{"formula": "BaCeLiSe3", "sg": "#63", "xc": "r2SCAN+rVV10", "mean Bader charge (Li) [e]": 0.87, "mean Bader charge (Ba) [e]": 1.48, "mean Bader charge (Ce) [e]": 1.79, "mean Bader charge (Se) [e]": -1.38}
{"formula": "Na6S7Sn2", "sg": "#15", "xc": "r2SCAN", "mean Bader charge (Na) [e]": 0.87, "mean Bader charge (Sn) [e]": 1.58, "mean Bader charge (S) [e]": -1.19}
{"formula": "C2H7N11", "sg": "P-1", "xc": "r2SCAN+rVV10", "mean Bader charge (C) [e]": 1.69, "mean Bader charge (H) [e]": 0.47, "mean Bader charge (N) [e]": -0.61}
{"formula": "Br9Cs3Tb2", "sg": "#167", "xc": "r2SCAN+rVV10", "mean Bader charge (Cs) [e]": 0.87, "mean Bader charge (Tb) [e]": 1.99, "mean Bader charge (Br) [e]": -0.73}
{"formula": "MnPt3Rh12", "sg": "#123", "xc": "r2SCAN", "mean Bader charge (Mn) [e]": 0.90, "mean Bader charge (Rh) [e]": 0.00, "mean Bader charge (Pt) [e]": -0.30}
{"formula": "CaGeNi4P2", "sg": "#123", "xc": "r2SCAN", "mean Bader charge (Ca) [e]": 1.38, "mean Bader charge (Ni) [e]": -0.02, "mean Bader charge (Ge) [e]": 0.02, "mean Bader charge (P) [e]": -0.67}
{"formula": "Co5Pt", "sg": "#8", "xc": "r2SCAN", "mean Bader charge (Co) [e]": 0.15, "mean Bader charge (Pt) [e]": -0.73}
{"formula": "Cd11Eu", "sg": "#141", "xc": "r2SCAN", "mean Bader charge (Eu) [e]": 1.31, "mean Bader charge (Cd) [e]": -0.12}
{"formula": "Y8CAs3Se3", "sg": "R-3m", "xc": "r2SCAN+rVV10", "mean Bader charge (Y) [e]": 1.67, "mean Bader charge (C) [e]": -2.38, "mean Bader charge (As) [e]": -2.03, "mean Bader charge (Se) [e]": -1.62}
{"formula": "Sr2MnRh4As3", "sg": "P-4m2", "xc": "r2SCAN", "mean Bader charge (Sr) [e]": 1.38, "mean Bader charge (Mn) [e]": 0.70, "mean Bader charge (Rh) [e]": -0.59, "mean Bader charge (As) [e]": -0.37}
{"formula": "LiInUBr6", "sg": "P-31c", "xc": "r2SCAN+U", "mean Bader charge (Li) [e]": 0.92, "mean Bader charge (In) [e]": 0.80, "mean Bader charge (U) [e]": 2.26, "mean Bader charge (Br) [e]": -0.66}
{"formula": "NNa3O9P3Ti", "sg": "#1", "xc": "r2SCAN+U", "mean Bader charge (Na) [e]": 0.91, "mean Bader charge (Ti) [e]": 2.15, "mean Bader charge (P) [e]": 3.80, "mean Bader charge (O) [e]": -1.56, "mean Bader charge (N) [e]": -2.22}
{"formula": "B4MgRu", "sg": "#55", "xc": "r2SCAN", "mean Bader charge (Mg) [e]": 1.72, "mean Bader charge (Ru) [e]": 0.06, "mean Bader charge (B) [e]": -0.44}
{"formula": "C12H15Cl3", "sg": "#2", "xc": "r2SCAN+rVV10", "mean Bader charge (C) [e]": 0.01, "mean Bader charge (H) [e]": 0.05, "mean Bader charge (Cl) [e]": -0.31}
{"formula": "Au4InTi3", "sg": "#123", "xc": "r2SCAN", "mean Bader charge (Ti) [e]": 1.42, "mean Bader charge (Au) [e]": -1.15, "mean Bader charge (In) [e]": 0.35}
{"formula": "ScSe3Ti", "sg": "#12", "xc": "r2SCAN", "mean Bader charge (Sc) [e]": 1.77, "mean Bader charge (Ti) [e]": 1.63, "mean Bader charge (Se) [e]": -1.14}